Calculated properties

HSE06 at r2SCAN's lattice gives Ge on Si's site next to interstitial C in diamond cubic Si [Fd-3m] (charge +1, Cs symmetry, local vibrational mode: the highest of 2) an ω_harm (64-site cell, 1 k-point) of 888 cm-1. rev-vdW-DF2 gives the band of the symmetric C-H stretch of CH3 bonded to C (3 modes per cell) at the reacting site after the step O-H* + Hf(NEtMe)4 → O-Hf(NEtMe)3* + HNEtMe on alpha-cristobalite SiO₂ (101) surface carrying 4.9 × 10¹⁴ single silanols/cm² (slab model with a cell area of 1.6 nm²) (remark: such values missed their lab check in r2SCAN+rVV10; the product may have lower forms) an intensity-weighted mean harmonic frequency of 2936 cm-1.